Simulation summary

When the (20-1) surface of Sc5S2 [C2/c] is calculated with r2SCAN+rVV10, the work function φ is 3.3 eV.
When the (114) surface of Y3Sn4 [Cmcm] is calculated with r²SCAN, the work function φ is 3.8 eV.
We ran r²SCAN on the (210) surface plane of dicobalt germanide (Co2Ge) [#62] and found that its work function φ is 4.7 eV.
We ran r²SCAN on Zr5N2 (112) [#15] and found that its work function φ is 3.8 eV.